First-principles data

bismuth niobate (P-4m2) was studied in DFT-PBE, where its direction-averaged hole mass m_h (harmonic mean) equals 0.773 mₑ.
potassium hexabromostannate (Fm-3m) (at 2 GPa) was studied in DFT (LDA) (remark: doubtful), where its direction-averaged hole mass m_h (harmonic mean) equals 0.788 mₑ.
Within DFT-PBEsol, ScInAl2N4 (P2/m) (remark: doubtful) is found to have a direction-averaged hole mass m_h (harmonic mean) of 0.540 mₑ.
Within DFT-PBEsol, an atomically thin sheet of Sn6MgZnO8 (+1% biaxial strain in its plane) (remark: doubtful) is found to have a direction-averaged hole mass m_h (harmonic mean) of 7.536 mₑ.
Within DFT-PBE, Cd2V2O7 (C2/m) (-3.6% biaxial strain in the (001) plane) (remark: doubtful) is found to have a direction-averaged hole mass m_h (harmonic mean) of 2.181 mₑ.
Within DFT-r2SCAN, ruthenium tetroxide (C2/c) (-1.5% biaxial strain in the (100) plane) (remark: doubtful) is found to have a direction-averaged hole mass m_h (harmonic mean) of 2.324 mₑ.
Within DFT-r2SCAN, TaNbO5 (Cm) (-2.25% biaxial strain in the (001) plane) is found to have a direction-averaged hole mass m_h (harmonic mean) of 1.315 mₑ and an avg. in-plane stress (+ = tension) of -3.828 GPa.
Ba2LaNbO6 (C2/m) (-2% biaxial strain in the (100) plane) was studied in DFT-PBEsol (remark: doubtful), where its direction-averaged hole mass m_h (harmonic mean) equals 1.775 mₑ.
Within DFT (LDA), Cd7S5Se2 (I-4m2) (+3.38% shear strain between [001] and [110]) is found to have a direction-averaged hole mass m_h (harmonic mean) of 0.212 mₑ.
CdAlInTe4 (I-4) was studied in DFT-PBEsol, where its direction-averaged hole mass m_h (harmonic mean) equals 0.225 mₑ.
3C-germanium carbide was studied in GFN1-xTB (tight binding), where its direction-averaged hole mass m_h (harmonic mean) equals 0.433 mₑ.
LaScAl2O6 (Fm-3m) was studied in DFT-PBEsol, where its direction-averaged hole mass m_h (harmonic mean) equals 0.710 mₑ.
kyanite (Al2SiO5) (P-1) was studied in DFT-PBEsol, where its direction-averaged hole mass m_h (harmonic mean) equals 2.392 mₑ.
tetragonal lead titanate (at 4 GPa) was studied in GLLB-SC, where its direction-averaged hole mass m_h (harmonic mean) equals 0.570 mₑ.
Within WC, cubic GeTiO3 (remark: doubtful) is found to have a direction-averaged hole mass m_h (harmonic mean) of 1.843 mₑ.
Al5P2As3 (R3m) (+0.5% biaxial strain in the (0001) plane) was studied in DFT-PBE, where its direction-averaged hole mass m_h (harmonic mean) equals 0.279 mₑ, its total energy per atom referenced to zero strain equals 0.513 meV/atom and its avg. in-plane stress (+ = tension) equals 0.789 GPa.
Cd3Zn3S5Se (Cm) (+1% biaxial strain in the (001) plane) was studied in DFT-PBEsol, where its direction-averaged hole mass m_h (harmonic mean) equals 0.328 mₑ, its total energy per atom referenced to zero strain equals 1.306 meV/atom and its avg. in-plane stress (+ = tension) equals 1.039 GPa.
LiMg6GaO8 (P4/mmm) (-2% uniaxial strain along [110]) was studied in vdW-DF-cx, where its direction-averaged hole mass m_h (harmonic mean) equals 1.367 mₑ.
Within DFT-PBE, ferroelectric lithium tantalate (+1.5% uniaxial strain along [11-20], other dimensions held) (remark: doubtful) is found to have a direction-averaged hole mass m_h (harmonic mean) of 2.078 mₑ.
bismuth bromide (P6322) (-4.5% biaxial strain in the (0001) plane) was studied in GLLB-SC, where its direction-averaged hole mass m_h (harmonic mean) equals 1.436 mₑ.
Within DFT-PBE, InGa3AlN5 (R3m) is found to have a direction-averaged hole mass m_h (harmonic mean) of 0.513 mₑ.
Within GFN1-xTB (tight binding), AlB5N6 (P-62m) (+3% uniaxial strain along [1-100], other dimensions held) (remark: doubtful) is found to have a direction-averaged hole mass m_h (harmonic mean) of 1.520 mₑ.
ScLuAl2O6 (I-42m) was studied in DFT-r2SCAN, where its direction-averaged hole mass m_h (harmonic mean) equals 1.091 mₑ.
WSSe (P-3m1) was studied in DFT-r2SCAN, where its direction-averaged hole mass m_h (harmonic mean) equals 0.879 mₑ.
TiSnS2Se2 (P3m1) was studied in LAK (remark: doubtful: the gap is so narrow that the bands may be inverted), where its direction-averaged hole mass m_h (harmonic mean) equals 0.614 mₑ.
Within DFT-PBEsol, W3MoO12 (I4mm) (-0.8% uniaxial strain along [110]) (remark: doubtful) is found to have a direction-averaged hole mass m_h (harmonic mean) of 1.638 mₑ.
Sr3HfZr2O9 (P4/mmm) was studied in DFT-r2SCAN (remark: doubtful), where its direction-averaged hole mass m_h (harmonic mean) equals 1.266 mₑ.
LiNa3O2 (R-3m) was studied in DFT (LDA) (remark: doubtful), where its direction-averaged hole mass m_h (harmonic mean) equals 3.073 mₑ.
titanium orthosilicate (R-3m) was studied in DFT-PBE, where its direction-averaged hole mass m_h (harmonic mean) equals 1.162 mₑ.
MgCd2ZnO4 (Pm) (+2% uniaxial strain along [001]) was studied in DFT-PBE, where its direction-averaged hole mass m_h (harmonic mean) equals 0.376 mₑ.
Within DFT-r2SCAN, YCuTi2O6 (Pmn21) is found to have a direction-averaged hole mass m_h (harmonic mean) of 4.285 mₑ.
Within rSCAN, BaSrTi2O6 (P4/mmm) (remark: doubtful) is found to have a direction-averaged hole mass m_h (harmonic mean) of 1.186 mₑ.